Calculated properties

Formula & Space group & Method & Remark & Magnetization M [μ_B/atom] \\
\hline
calcium silicon nitride (CaSiN2) & Pca21 & DFT-HSE06 & - & 0.00 \\
RhV4S8 & P-1 & DFT-r2SCAN & - & 0.00 \\
Na2SrLa2CdTe2O12 & P1 & DFT-r2SCAN & - & 0.00 \\
LiMg2InO4 & P4/mmm & r2SCAN+rVV10 & - & 0.00 \\
Ta2Co3Rh3 & Im-3m & DFT-r2SCAN & - & 0.41 \\
Sc3Hf6Ti3AsTe23 & P31m & DFT-r2SCAN & - & 0.00 \\
La16TbIr15O48 & P1 & r2SCANh & 4f moments left out & 0.00 \\
ZrW3N6 & P63/mcm & DFT-r2SCAN & - & 0.00 \\